Q: What does MACE-MPA-0 (machine-learned potential) give for Rb5Cl3Br2 (Immm) (+0.5% biaxial strain in the (001) plane)?
A: The atomic volume is 39 Å^3/atom.

Task: estimate the PBEsol result for nickel monoxide (NiO) (R3̄m, No. 166) (biaxially strained by +1% in the (0001) plane).
Answer: magnetic moment 0.0 μ_B/atom

Task: estimate the PBEsol+D3(BJ) result for Al₅As₃GaP₃ (P3m1, No. 156) (biaxially strained by +1% in the (0001) plane).
Answer: reciprocal of the direction-averaged inverse hole effective mass 0.282 m0, E_strain 2.276 meV per atom and mean in-plane stress σ∥ (positive = tensile) 1.735 GPa

Experimentally, unstrained MgS (rock salt, Fm-3m) has a static permittivity of 11.
Task: estimate the PBEsol result for magnesium sulphide (MgS) (P6₃mc, No. 186) (biaxially strained by +2% in the (0001) plane).
Answer: static k value 7

Q: What does PBE give for GeO₇SnY₂ (Cm, No. 8) (remark: doubtful)?
A: The reciprocal of the direction-averaged inverse hole effective mass is 2.405 m0.

Task: estimate the PBE result for ordered Sn₀.₂₅Ge₀.₂₅Si₀.₅O₂ (P1, No. 1) (biaxially strained by -0.5% in the (001) plane).
Answer: cell parameter a 5.121 Å, lattice constant b 5.132 Å, c-axis length 7.425 Å, crystallographic density Dx 3.196 g/cm3, mean nearest-neighbor separation 1.691 Å and shortest Sn–neighbor distance in the first coordination shell 1.955 Å

Task: estimate the SCAN result for TiMoSi4 (Amm2) (-2.4% biaxial strain in the (100) plane).
Answer: DOS within ~0.2 eV of EF 0.592 states/eV per atom

Q: What does PBEsol give for CdMnS₂ (Cm, No. 8)?
A: The ΔEf is -0.5 eV per atom.

Task: estimate the PBE result for GaAl6As6P (R3m).
Answer: electron band mass 0.11 m0

Task: estimate the PBEsol result for Cd6S5Te (P3m1) (remark: doubtful).
Answer: single-crystal elastic constant C44 13.41 GPa, Poisson's ratio (Voigt–Reuss–Hill average) 0.393, polycrystalline P-wave velocity 3.825 km/s, polycrystalline transverse sound velocity 1.606 km/s and elastic-constant Debye temperature TD 182.1 K

Task: estimate the PET-OMat-S (machine-learned potential) result for Al₃AsP₂ (Cm, No. 8).
Answer: atomic volume 22 Å^3/atom

Task: estimate the PBEsol+D3 result for ordered Cd₀.₂Mg₀.₈S₀.₂Se₀.₈ (Imm2, No. 44).
Answer: atomic volume 26 Å^3/atom

Q: What does vdW-DF give for WRe3S3Se5 (Pm)?
A: The atomic volume is 22 Å^3/atom.

Task: estimate the EAM (force field) result for Mo₂Pd₃ (Cmcm, No. 63).
Answer: elastic-constant Debye temperature TD 218.8 K

Q: What does r²SCAN+D3(BJ) give for ordered W₀.₅Mo₀.₅SSe (Cm, No. 8) (biaxially strained by -0.75% in the (100) plane) (remark: doubtful)?
A: The electron band mass is 0.61 m0.

Q: What does rigid-ion Morse (force field) give for ordered ZrGe₀.₅Si₀.₅O₄ (R3m, No. 160) (at 3 GPa)?
A: The atomic volume is 25 Å^3/atom.

Q: What does PBEsol give for L12 FePt₃ (remark: not the ground state)?
A: The DOS within ~0.2 eV of EF is 1.155 states/eV per atom, the ⟨vF⟩ is 3.146 10⁵ m/s, the spin polarisation near the Fermi level is -38.38 %, the Hill shear modulus is 90.98 GPa, the VRH Young's modulus is 244.1 GPa and the single-crystal elastic constant C12 is 213.4 GPa.

Q: What does r2SCAN give for LuO₇ScTi₂ (C2/c, No. 15)?
A: The ΔEf is -3.6 eV per atom.

Task: estimate the MACE-MPA-0 (machine-learned potential) result for B₂In₂W (Imm2, No. 44).
Answer: bulk elastic modulus 108 GPa

Q: What does PBE+U give for CrF₆K₂Li (Fm3̄m, No. 225)?
A: The largest on-site spin moment is 2.900 μB.

Q: What does r2SCAN give for ordered Hf₀.₅Zr₀.₅O₂ (Pc, No. 7) (biaxially strained by +1% in the (001) plane)?
A: The calculated lowest direct band-gap energy E_dir is 4.667 eV.

Task: estimate the rev-vdW-DF2 result for Cd₂Cu₃MgO₆ (P4mm, No. 99) (at 3 GPa).
Answer: DOS within ~0.4 eV of EF 0.301 states/eV per atom

Q: What does PET-OMat-S (machine-learned potential) give for As₄Na₄NiPd (C2/m, No. 12)?
A: The minimum optical phonon frequency ω_min at the Γ point (imaginary modes negative) is 50.28 cm⁻¹.

Task: estimate the PBEsol result for B2 ruthenium aluminide (Pm3̄m, No. 221) (-0.8% [001] uniaxial strain).
Answer: minimum optical phonon frequency ω_min at the Γ point (imaginary modes negative) 323.2 cm⁻¹